B2NAs in C2/m, (010) slab, 6.6 Å film by DFT (PBE) -> electron affinity χ 4.68 eV
SiS2, Ga substituting for Si in a sheet, 1 in 8 by HSEsol -> electron affinity χ 6.88 eV
SrCl2 in Pnnm, (010) slab, 13.3 Å film by DFT (PBE) -> electron affinity χ 2.41 eV
BiIr2NbS8, neutral V_S (site 5 of 8) in a sheet, 36-atom cell by PBE0 (remark: doubtful) -> electron affinity χ 5.43 eV
w-BN in P63mc, (10-10) surface, 4.4 Å film by revPBE -> electron affinity χ 1.05 eV; vs measured: BN (cubic, F-43m): electron affinity = -0.3 eV
AlAs, (110) slab, 12.2 Å film by PW91 -> electron affinity χ 4.32 eV; vs measured: AlAs (F-43m): electron affinity = 3.5 eV (approximate value)
Cs2RbI3 in I4/mmm, (110) slab, 11.3 Å film by DFT (PBEsol) -> electron affinity χ 1.59 eV
BiSbTe3 in R3m, ultrathin sheet, 2 layers by PBE+D3(BJ) (remark: doubtful) -> electron affinity χ 4.32 eV
BiSbSe3 in R3m, ultrathin sheet, 2 layers by r²SCAN+rVV10 (remark: doubtful) -> electron affinity χ 4.94 eV
galena (PbS) in Fm-3m, (110) slab, 12.5 Å film by DFT (PBEsol) -> electron affinity χ 3.58 eV; vs measured: PbS (Fm-3m): electron affinity = 4.6 eV (300 K)
AlB2P3 in P3m1, (11-20) slab, 3.4 Å film by DFT (PBE) -> electron affinity χ 4.13 eV
Ga2SeS in R3m, ultrathin sheet, 1 layer by PBE0@PBE (remark: doubtful) -> electron affinity χ 2.97 eV